{"compound": "a shorted capacitor of polar (Pca21) HfO2 (001) between Mo(110) electrodes", "system": "8 cation planes thick, bcc Mo strained to fit the film, abrupt single-domain model, polarization counted from cubic fluorite, with 1/2 H added for each outermost cation at its top interface, polarized toward the top interface, at the interface that the polarization points toward", "method": "r²SCAN+rVV10", "remark": "not checked against measurements", "areal density of Hf(film)–Mo(electrode) contacts [per nm²]": 28.0, "smallest interatomic separation between film-side Hf and electrode-side Mo [Å]": 2.81, "average Hf(film)–Mo(electrode) bond length [Å]": 3.26}